DFT results

We ran HSE on manganese at the aluminum position in ordered Ga₀.₈₇₅Al₀.₁₂₅As in F4̄3m, no. 216 (ordered alloy) (remark: spin-orbit coupling matters here, and is left out; may be too deep; less sure for a partly filled d or f shell; this method missed its lab check) and found that its acceptor ionization energy (0/-1) is 0.27 eV and its charge-state transition level (0/-1) under the CBM is 1.22 eV.
When the reaction O-H* + WF6 → O-WF5* + HF (first ligand exchange) on β-Si3N4(0001) with 6.0 OH and 6.0 NH per nm² (1.50 nm² cell) is calculated with r²SCAN+rVV10 (remark: one edge is a state of the slab's back), the pre-reaction HOMO level of the slab relative to E_vac is -6.62 eV, the vacuum-aligned lowest empty level of the slab before the surface reaction is -1.99 eV and the vacuum-referenced highest occupied level of the reacted slab once any volatile product has desorbed is -6.77 eV.
When CH2 adsorbed on Si-terminated PtSi(011) (axes b < a < c) precovered with 3.8 CH3 per nm² (cell cross-section 1.58 nm^2) is calculated with rev-vdW-DF2 (remark: this method missed its lab check on clean surfaces), the formation energy referenced to gas-phase CH₄ and H₂ is 0.89 eV.
We ran rev-vdW-DF2 on an ordered monolayer of the phosphonic acid C6H7O3P (R-PO(OH)2 → RPO3* + H2, R = phenyl) on clean RuAl(110) surface (coverage 3.19 molecules nm⁻², 2 per surface cell) (remark: not checked against measurements; r2SCAN+rVV10's magnetism here may be an artefact; the molecules pull a cation off the surface, and may etch it) and found that its monolayer formation energy per molecule from the uncoated substrate and the vapor (negative values favorable) is -2.83 eV and its reaction energy per unit area relative to the uncoated surface and gas-phase molecules (negative = favorable) is -9.0 eV/nm².
We ran LC-ωPBE-D3(BJ)/SMD//B3LYP-D4 on the aqueous oxidation of the Si-Si bond of SiF3-SiH2BH3⁻ (a cluster model of boron-doped silicon) by HO2⁻ (multistep oxidation in 1 M etchant with 3 extra explicit solvent waters) (remark: this method missed its lab check; no saddle was found, so a constrained structure stands in for it; continuum solvation is poor at so high a charge) and found that its free energy of the Si–O bond-forming transition state TS1 relative to the isolated reactants at 25 °C is 30.7 kJ mol⁻¹.
When the reaction MoH2Cp2* + O* → MoH2(Cp)* + cyclo[CH(O)CHCHCHCH]* on Mo(321) precovered with 10.8 O per nm² (cell cross-section 1.67 nm^2) is calculated with rev-vdW-DF2 (remark: the barrier may be far too high, as the path may not begin at the reactant's lowest pose; the layer rearranges into a higher form than its reference, and a lower one may exist; the barrier may be too low, as DFT didn't follow the whole path; DFT didn't follow the whole path), the TS Mo···C distance (bond cleavage) is 2.54 Å, the d_TS(C-O), forming bond is 1.73 Å, the magnitude of the TS imaginary frequency with the slab atoms held fixed is 338 cm^-1, the net Bader charge of the adsorbate at the transition state is -1.66 e and the ΔE_ZPE‡ for the forward reaction is 0.01 eV.
When an O atom (bonded to 1 Ga and 3 Zn at 1.84 to 2.15 Å) in amorphous ternary oxide containing gallium and zinc in a mole ratio of 1 to 1 (undefected host, quenched structure no. 3) is calculated with HSE06 on r²SCAN geometries (remark: such values missed their lab check; a learned potential made the glass), the ¹⁷O quadrupolar coupling constant C_Q is -3.21 MHz.
We ran rev-vdW-DF2//r²SCAN+rVV10 on the reaction H(g) → H(surface) on (100) surface of Si₀.₅Ge₀.₅, reconstructed p(2×2) with buckled dimers and initially bare, after adsorbing 1.6 H per square nanometre (1.23 nm^2 surface supercell) (remark: r2SCAN+rVV10 missed its lab check on metals; one random arrangement of the alloy) and found that its average reaction energy from zero to this coverage is -3.04 eV.
We ran ωB97M-V//r²SCAN+rVV10 on SiH₂Cl₂ on the clean SrO-terminated tetragonal SrTiO₃(001) surface (undissociated, 0.83 molecules/nm²) (remark: not checked against measurements; the real surface's reconstruction is left out; a bond of the surface opens) and found that its E_ads (negative for stable adsorption) is -3.16 eV.
When I bound to the Al vacancy in titanium trialuminide in I4/mmm, no. 139 (most favorable of the nonequivalent Al sites, I surrounded by 4 Ti and 8 Al, counting the cost of creating the vacancy, chemical potentials of I from gaseous I2 and of Al from its elemental phase) is calculated with PBEsol on rescaled r²SCAN geometries (remark: not checked against measurements), the dissolution energy neglecting zero-point vibrations is 1.61 eV and the ΔE_sol (with r2SCAN ZPE correction) is 1.63 eV.
When a P4mm KNbO₃(001) ferroelectric capacitor with NbO₂-terminated SrNbO₃(001) top and bottom electrodes in short circuit (17 cation planes thick, ending in KO, cubic perovskite SrNbO3 strained to fit the film, started as one domain, polarity named as it started, planes counted from the interface that the polarization points away from) is calculated with r²SCAN+rVV10 (remark: not checked against measurements; the film split into two opposed domains, so its polarization and field are only means), the DOS at the Fermi level in cation layer 1 is 0.0033 per eV per cation, the DOS at the Fermi level in cation layer 2 is 0.45 per eV per cation, the DOS at the Fermi level in cation layer 3 is 0.0052 per eV per cation, the DOS at the Fermi level in cation layer 4 is 0.33 per eV per cation, the DOS at the Fermi level in cation layer 5 is 0.0050 per eV per cation and the DOS at the Fermi level in cation layer 6 is 0.42 per eV per cation.
When vacancy-assisted scandium migration in titanium(III) nitride in Fm3̄m, no. 225 (substituting for Ti, as a complex with a vacant Ti site) is calculated with RPBE on r²SCAN geometries (remark: not checked against measurements; activation energies built on it missed their lab check), the barrier to long-range 3D migration is 3.59 eV and the energy of the highest solute–vacancy exchange transition state above the lowest-energy solute–vacancy pair is 3.59 eV.
When a single Ni adatom on Ta(100) is calculated with r²SCAN+rVV10, the nearest-neighbor Ta distance at the saddle point of the minimum-barrier hop is 2.39 Å, the height above the topmost atom of the clean surface at the saddle point of the lowest-barrier hop is 1.88 Å, the Bader partial charge at the lowest-barrier hop's transition state is -0.65 e and the magnitude of the adatom's Hirshfeld spin moment at the transition state of the lowest-barrier hop is 0.00 μ_B.
We ran HSE06 on r²SCAN geometries on an H atom (neighbours Ga at 1.53 Å (which has 3 O); nearest O at 2.33 and 2.36 Å) at an O vacancy holding one H (charge 0; as H on metal; the missing O was bonded to 2 In and 2 Ga; nearest metals Ga at 2.0 Å, In at 2.1 Å, Ga at 2.2 Å, In at 2.2 Å and Zn at 3.4 Å) in amorphous In-Ga-Zn oxide (In:Ga:Zn = 2:3:1) (remark: not checked against measurements; a learned potential made the glass; it may ionize in a larger cell; this form is never the stable one in HSE06) and found that its ¹H isotropic hyperfine parameter a is 57.6 MHz, its principal hyperfine parameter A_ii of ¹H (smallest in magnitude) is 54.3 MHz, its principal value of A(¹H) with the second-largest magnitude is 56.4 MHz and its strongest principal hyperfine coupling to the hydrogen-1 nucleus is 62.1 MHz.
When osmium at the titanium position in rutile titanium(IV) oxide in P4₂/mnm, no. 136 (charge 0, spin 1, about D2h symmetry, nucleus: Ti with 6 O at 1.91 to 2.00 Å, 3.59 Å from the atom with the most spin, mean of 4 alike) is calculated with PBEsol on HSE06 geometries (remark: not checked against measurements), the quadrupole coupling constant eQV_zz/h for titanium-47 is -16.4 MHz.
When N on Te's site at the Cd core of the 30° Shockley partial in CdTe in F-43m (Burgers vector 1/6⟨112⟩, line along ⟨110⟩, glide plane (111), core structure: glide set, unreconstructed, one defect per 18.5 Å of line) is calculated with r²SCAN, the nearest-neighbor distance of N in bulk, q = -1 is 2.19 Å and the Löwdin atomic charge on N in the bulk (q = -1) is -1.52 e.
We ran PBE0-D3(BJ) on r²SCAN+rVV10 geometries on the reaction Hf-O + HCl → Hf-Cl + H-O of one molecule with one Hf-O bond in vitreous Hf₂Si₂O₅N₂ (lowest value found among bonds of this type) (remark: barely checked against measurements; a learned potential made the glass; probably about 0.2 eV too low, to judge by coupled cluster on molecules; the search is unsure in glasses with a metal; the molecule may have easier ways to react; the attacked bond doesn't fully break) and found that its barrier height ΔE‡ relative to the infinitely separated molecule and glass is 0.21 eV.
When the reaction Al(CF3COO)2* + F* → Al vacancy + AlF(CF3COO)2(g) at a top Al atom (originally bonded to 3 F and 3 O) on fluorinated α-Al2O3(0001), with 10.2 F per nm² (in a rebuilt form of the surface, 1.37 nm² cell) is calculated with rev-vdW-DF2//r²SCAN+rVV10 (remark: not checked against measurements; the surface has many rebuilt forms, and lower ones may exist), the etch product desorption energy is 5.18 eV.
When gaseous TaCl5(NCMe) (name: (acetonitrile)pentachlorotantalum) is calculated with ωB97M-V//ωB97X-D3(BJ) (remark: not checked against measurements; the ion may have a lower form), the EA_ad is 2.25 eV.
We ran rev-vdW-DF2 with HSE06 band edges on zinc at the gallium position in luzonite Ga₀.₇₅Al₀.₂₅As in P4̄3m, no. 215 (ordered alloy, chemical potentials referenced to the elemental phases) (remark: not checked against measurements) and found that its E_form (E_F at midgap) is 0.26 eV and its ground-state defect charge for E_F − E_V = E_g/2 is -1 e.
We ran r²SCAN+rVV10 on the band of the O-H stretch of hydrogen-bonded OH bonded to Si (the lower in wavenumber of 2 such; one mode per cell) at the reacting site after the step O-H* + O-Hf(OH)3* → (O)2Hf(OH)2* + H2O (earlier: HfCl4 binds at O-H and loses Cl as HCl, then H2O replaces the grafted group's Cl with OH, releasing HCl (three times)) on a-SiO₂ terminated by OH at an areal density of 4.1 nm⁻² (supercell cross-section 1.5 nm²) (remark: such values missed their lab check in r2SCAN+rVV10; one small patch, and a learned potential made the glass; the product may have lower forms; rough for a hydrogen-bonded group) and found that its anharmonicity-corrected wavenumber (Morse model) is 2959 cm^-1.
When the complex formed by nitrogen at the oxygen position and fluorine at the oxygen position in periclase (magnesium monoxide) (charge +1, spin 1/2, about C2 symmetry, nucleus: O with 6 Mg at 2.09 to 2.12 Å, 2.97 Å from the atom with the most spin, mean of 2 alike) is calculated with DD-PBE0 on HSE06 geometries, the isotropic hyperfine parameter a for ¹⁷O is -7.01 MHz, the electron–nuclear dipolar coupling constant T for ¹⁷O (A∥ = A_iso + 2T) is -4.36 MHz, the C_Q(¹⁷O) is -0.36 MHz and the ∫(ρ↑ − ρ↓) dV over the atom's Voronoi cell is 0.023 electrons.
When the adsorbed product of the step O-H* + ZrCp(NMe2)3 → O-Zr(C5H5)(NMe2)2* + HNMe2 on (OH + H)/Ge(100)-(2×1) (one pair per dimer, all OH on one side of the row) (adsorption density 0.78 nm⁻²) is calculated with r²SCAN on r²SCAN+rVV10 geometries (remark: the product may have lower forms), the adsorption-induced vacuum level shift ΔE_vac (relative to the surface without adsorbate) is -0.39 eV.
When O interstitial at the (114)[11̄0] symmetric tilt GB in C11b MoSi₂ (solute coverage of one atom per 0.81 nm²) is calculated with r²SCAN (remark: not checked against measurements; the host has moments that may be an artifact; the fracture surfaces are metastable), the Rice-Wang embrittlement energy per solute atom, signed negative for embrittlers and positive for cohesion enhancers, solute not redistributed after cleavage is -1.73 eV, the areal change in separation energy caused by the solute, with no solute rearrangement to other sites on the fracture surface is -0.34 J/m2 and the energy to move an interstitial solute from bulk MoSi₂ to the free surface, solute as found on cleavage (negative if bound) is -4.51 eV.
When the complex formed by a hydrogen interstitial defect and nitrogen at the phosphorus position in zinc blende gallium monophosphide (charge +1, atom: P with 4 Ga at 2.29 to 2.40 Å, 3.4 Å from the defect) is calculated with r²SCAN, the QTAIM atomic charge of P in the ground state is -0.79 e and the defect-induced change in the Bader charge on phosphorus is 0.01 e.
When a free-standing [100] nanowire (d = 1.47 nm) of titanium disilicide in Cmcm, no. 63 (periodic Ti₁₄Si₂₈ cell of 42 atoms, current parallel to the wire, at 300 K) is calculated with r²SCAN (remark: not checked against measurements; magnetic here, unlike the bulk, perhaps spuriously; functionals differ widely on its moments; its moments gain little, and may vanish with more k-points), the ballistic electrical conductance for a chemical potential shift of -0.2 eV is 7.88 G₀, the ballistic electrical conductance for a chemical potential shift of -0.1 eV is 7.03 G₀, the ballistic electrical conductance for a chemical potential shift of +0.1 eV is 5.31 G₀ and the ballistic electrical conductance for a chemical potential shift of +0.2 eV is 4.94 G₀.
When Pt_i in a-SiCN:H ([H] = 39 at.%) (q = 0, cell-to-cell mean) is calculated with r²SCAN+rVV10 on r²SCAN geometries (remark: not checked against measurements; the glass is a bond-switching model; a lower path may be missing), the migration energy barrier to a distance of 10 Å, referenced to the lowest site is 2.97 eV.
When the recoil ejection of N from the surface of GaN(0001) with three of every four top Ga atoms bonded to OH and the fourth to H₂O (N bonded to 4 Ga atoms of the slab and 2.95 Å lower than the highest atom, initial velocity along the outward normal, 1.05 nm² supercell, T = 0 K) is calculated with HSE06 on r²SCAN geometries (remark: not checked against measurements), the unrelaxed removal energy of neutral N (all atoms fixed) is 9.08 eV.
We ran r²SCAN+rVV10 on one He atom in amorphous GeO2 (at one cell's lowest site, centred 3.1 Å from the nearest atom of the undisturbed glass, closest contact He to O 3.09 Å, at rest) (remark: a learned potential made the glass) and found that its harmonic vibrational frequency of the guest's highest mode with the glass atoms frozen is 90 cm^-1 and its harmonic wavenumber ν̃ of the 2nd highest guest mode in a rigid glass matrix is 60 cm^-1.
We ran r²SCAN on rescaled PBEsol geometries on a freestanding 0.79 nm (0001) film of cobalt metal in P6₃/mmc, no. 194 (4 atomic layers thick, top surface covered by an ordered nitrogen overlayer at 9.6 atoms nm⁻², T = 300 K, current ∥ [11̄00]) (remark: not checked against measurements; a lower magnetic state may have been missed) and found that its G_ball/W (ΔE_F = -0.2 eV) is 9.30 G₀/nm, its G_ball/W (ΔE_F = -0.1 eV) is 9.24 G₀/nm, its G_ball/W (ΔE_F = +0.1 eV) is 9.03 G₀/nm and its G_ball/W (ΔE_F = +0.2 eV) is 9.69 G₀/nm.
When the reaction CH3* + H* → CH4(g) (recombinative desorption) at two bonded surface atoms (Ga-CH3 and Sb-H) on otherwise clean GaSb(110) surface (periodic surface cell, 1.58 nm²) is calculated with r²SCAN+rVV10, the R(C-H) in the transition-state geometry, new bond is 1.61 Å, the TS bond length of the Ga–C bond that is cleaved is 2.15 Å, the TS bond length of the Sb–H bond that is cleaved is 2.04 Å and the lower bound on the imaginary frequency of the transition state is 1091 cm^-1.
When Pd on Si's site in 4H-SiC in P63mc (4H polytype, charge 0, spin 1, on the hexagonal site of Si, about Cs symmetry, nucleus: C with 3 Si at 1.84 to 1.85 Å and 1 Pd at 2.10 Å, 2.1 Å from the atom with the most spin) is calculated with HSE (remark: the ground state is unsure), the isotropic ¹³C hyperfine coupling constant is 30.1 MHz, the axial component b of the carbon-13 hyperfine tensor (A∥ = a + 2b) is 14.2 MHz, the ∫(ρ↑ − ρ↓) dV over the atom's Voronoi cell is 0.327 electrons, the s-orbital spin population in the atom's PAW sphere is 0.014 electrons and the local p-channel spin population (PAW-sphere projection) is 0.166 electrons.